First-principles data

Within rev-vdW-DF2, RuRh2Pt (space group No. 119) (+1% [001] uniaxial strain) is found to have a V/N of 14.3 Å³/atom.